Computed values

When Cu3AsSe4 [I-42m] is calculated with GGA-PBE, the lattice constant a is 5.638 Å, the cell length c is 11.19 Å, the crystal density is 5.427 g cm⁻³, the nearest-neighbor distance averaged over all atoms is 2.421 Å, the shortest Se nearest-neighbour distance is 2.407 Å and the longest Se–neighbour distance in the first coordination sphere is 2.506 Å. Measurements on Cu3AsSe4 (I-42m) find a = 5.57, c = 10.957 Å (tetragonal, sphalerite-like) and a density of 5.61 g/cm³.